DFT results

otherwise H-passivated Si(001)-2×1 surface, reaction GeCl4(g) → GeCl3* + Cl* (dissociative adsorption) at the two atoms of one dimer (bare Si and bare Si), A = 2.36 nm² per surface cell; r²SCAN+rVV10; Ge-Si distance at the transition state (a bond that the reaction forms): 3.17 Å; Cl-Si distance at the transition state (a bond that the reaction forms): 3.96 Å; Ge-Cl distance at the transition state (a bond that the reaction breaks): 2.15 Å; lower bound on the transition state's imaginary frequency: 73 cm-1